Computed values

| Crystal | Space group | Functional | Result |
|---|---|---|---|
| InGaSe3 | P21/m | r2SCAN+rVV10 | E_above_hull 47 meV/atom; cohesion energy 3.40 eV/atom; density ρ 5.29 g/cm^3 |
| LiSrPdAs2 | I-4m2 | r2SCAN | average volume per atom 20 Å^3/atom |
| RbAg2HfF8 | C2/m | r2SCAN | effective electron mass at 17° to the [101] direction 7.6 m₀; electron effective mass along the b axis 19 m₀; effective electron mass at 16° to the [10−1] direction 42 m₀ |
| GeAt2 | P-3m1 | r2SCAN+rVV10 shifted to the HSE06 gap | computed optical absorption onset relative to Eg 0.29 eV; threshold energy for direct absorption of 10 per micrometer 2.50 eV; α at 589 nm (direct transitions only) 1.3 per μm; η_max of an ideal 0.5 μm thick solar cell (direct transitions only) 20.6 % |
| MgPd3O6 | Cmmm | r2SCAN | EFG tensor eigenvalue Vzz for Mg 2.11 ×10²¹ V/m²; magnesium electric field gradient (EFG) asymmetry parameter 0.41; magnitude of e²qQ/h at the Mg site 10.2 MHz; position of the highest-frequency peak in the magnesium NQR spectrum 2.95 MHz |
| MgNi4P2 | P42/mnm | r2SCAN | elastic modulus c11 239 GPa; elastic modulus c12 131 GPa; elastic modulus c13 144 GPa; elastic modulus c33 265 GPa; elastic modulus c44 72.9 GPa; elastic modulus c66 70.9 GPa |
| C10H4N2S2 | P-1 | r2SCAN+rVV10 shifted to the HSE06 gap | long-wavelength refractive index 2.11; ε∞ 4.45; n(589 nm) 2.37; Δn (long-wavelength limit) 1.074; birefringence value (Δn) at λ = 589 nm 1.579; threshold energy for direct absorption of 1 per micrometer 2.77 eV |
| LaY2Co9 | R-3m | r2SCAN | magnetic moment 1.0 μB/atom |
| Ba4IrAuI2 | P2/m | r2SCAN+rVV10 | unscreened Drude plasma frequency ħω_p 2.66 eV; smallest eigenvalue of the unscreened plasma frequency tensor 1.69 eV; first (lowest) plasmon energy 8.95 eV; solar absorptivity of the opaque material 73 %; VLT (10 nm film) 66 %; spectral extent of optical hyperbolicity 0.27 eV |
| Ce2TaS6 | P21/c | r2SCAN | Ce 5d partial density of states at the Fermi level per eV per Ce atom 0.030; Ce 4f partial density of states at the Fermi level per eV per Ce atom 2.88; Ta 5d partial density of states at the Fermi level per eV per Ta atom 0.11; S 3p partial density of states at the Fermi level per eV per S atom 0.079 |
| KBa4Cl10 | C2/m | r2SCAN+rVV10 shifted to the HSE06 gap | nb(589 nm) 1.71; 589 nm refractive index for polarization 42° off the c-axis 1.71; refractive index n at 38° from [100] (λ = 589 nm) 5.35 |
| Ba12Ga3O4 | Im-3 | r2SCAN+rVV10 | bare plasma frequency ωpl 1.69 eV; Fermi-surface rms average of vF 2.96 ×10⁵ m/s; resistivity–mean free path product (ρλ) 54.4 ×10⁻¹⁶ Ω m² |
| La(SO4)Cl | P21/c | r2SCAN + spin-orbit coupling | spin splitting of the valence band 0.00 meV; valence-band spin-splitting constant 0.00 eV Å; conduction-band spin splitting Δc 0.00 meV; CB spin-splitting coefficient α 0.00 eV Å |
| Sr3Sc2Bi4 | C2/m | r2SCAN+rVV10 | bandgap pressure coefficient αP -92.7 meV/GPa; computed change in band gap per unit volumetric strain 2.55 eV; computed rate of change of the minimum vertical gap with the natural logarithm of volume 1.39 eV; hydrostatic bulk modulus 27.6 GPa |
| BaAgAuSnSe4 | C2 | HSE06 | computed direct gap Eg^dir 1.04 eV; computed fundamental gap including spin–orbit effects 0.95 eV; computed direct band gap with SOC 1.03 eV |
| Na3Sn2TaSe6 | C2/m | r2SCAN + spin-orbit coupling | Eg (r2SCAN+SOC) 0.33 eV |
| Ba5SrPd | Immm | r2SCAN | ρλ product along the least favorable axis 89.9 ×10⁻¹⁶ Ω m²; current spin polarisation P 52 % |
| La2Pt4B | P21/m | r2SCAN | average volume per atom 20 Å^3/atom |
| Cu2NiS3 | Cc | r2SCAN | average Bader charge of Cu 0.64 e; average Bader charge of Ni 0.70 e; average Bader charge of S -0.66 e |
| K8CmO6 | R-3 | r2SCAN | heat of formation -1.5 eV/atom |
| Ca2PdZn3 | R-3m | r2SCAN | Ca 3d partial density of states at the Fermi level per eV per Ca atom 0.69; Pd 4d partial density of states at the Fermi level per eV per Pd atom 0.18; Zn 3d partial density of states at the Fermi level per eV per Zn atom 0.010 |
| YCo2SiC | Cmcm | r2SCAN | mean energy of the filled carbon 2p states measured from the Fermi level -4.26 eV |
| SrMg3Pt2 | C2/m | r2SCAN | dNN(Mg–Pt) 2.62 Å; shortest Pt–Pt bond length 2.63 Å; dNN(Sr–Pt) 3.30 Å |
| NiMnCl4 | P2/m | r2SCAN+U+rVV10 | electron effective mass along the b axis 2.8 m₀; electron effective mass me* along the a direction 5.1 m₀ |